{"formula": "reaction Ru(C2H5)Cp(CO)2(g) + 16 O3(g) → Ru(s) + 9 CO2(g) + 5 H2(g) + 16 O2(g)", "xc": "ωB97M(2) with measured sublimation enthalpies", "remark": "the same calculation in ωB97M-V missed its lab check", "heat of reaction at 298 K (ΔH) [eV]": -63.14}
{"formula": "balanced reaction Mo(C6H6)2(g) + 6 CH3CH2OH(g) ⟶ Mo(s) + 6 C2H4(g) + 6 CH3CHO(g)", "xc": "ωB97M-V with measured sublimation enthalpies", "remark": "this method missed its lab check", "heat of reaction at 298 K (ΔH) [eV]": 3.83}